Simulation summary

- NiPt<sub>3</sub>Cu<sub>4</sub> (Immm): r2SCAN bulk modulus B<sub>0</sub> 200 GPa
- La<sub>2</sub>Ru<sub>12</sub>As<sub>7</sub> (P-6): r2SCAN 4s orbital population per As atom (occupied states) 1.5, As 4s-band center vs. E<sub>F</sub> (occupied states) -12.29 eV, 4p orbital population per As atom (occupied states) 3.3, As 4p-band center vs. E<sub>F</sub> (occupied states) -4.89 eV
- Ca<sub>5</sub>PtAu<sub>4</sub> (P4/mmm): r2SCAN nearest-neighbour Ca–Pt distance 3.03 Å, nearest-neighbour Ca–Au distance 3.11 Å
- natrochalcite-type NaNi<sub>2</sub>H<sub>3</sub>S<sub>2</sub>O<sub>10</sub>: r2SCAN+U mean Ni spin moment together with the spin it induces in its surroundings 2 μB
- Co₂CeBa₂O₆ (C2/m, No. 12): r2SCAN+U hole eff. mass (6° from bc-plane normal) 4.8 m₀, hole effective mass at 6 degrees from the crystallographic c direction 22 m₀, hole effective mass along [010] 22 m₀
- ScPdAuGa (F-43m): r2SCAN (remark: metallic, and in good metals electrons carry most of the heat) K/μ 10.0, longitudinal sound velocity v<sub>L</sub> 3.77 km s⁻¹, v<sub>t</sub> 1.12 km s⁻¹, mean sound velocity v<sub>m</sub> 1.28 km s⁻¹, T<sub>D</sub> 148 K, minimum lattice thermal conductivity 0.51 W m-1 K-1
- TiFePtZn (F-43m): r2SCAN net spin moment 0.0 μB per atom
- HgHI (C2): r2SCAN bandgap (r2SCAN, SOC not included) 2.24 eV
- Pd2Cu6Ge (C2/m): r2SCAN (ρλ)_max (worst transport axis) 15.0 ×10⁻¹⁶ Ω m²
- KCu<sub>2</sub>InCl<sub>6</sub> (R-3): r2SCAN+rVV10 Cl-site V<sub>zz</sub> 11.3 ×10²¹ V/m², EFG asymmetry parameter η at the Cl site 0.81, Cl NQCC (absolute value) 22.3 MHz, Cl NQR frequency ν<sub>NQR</sub> (highest line) 12.3 MHz
- IrCuAu (P4/nmm): r2SCAN mean atomic volume 14 A^3/atom
- Ca2NiAuN (P4/mmm): r2SCAN interband contribution to ε<sub>2</sub> at 3 eV 7.4, interband contribution to ε<sub>2</sub> at 5 eV 4.6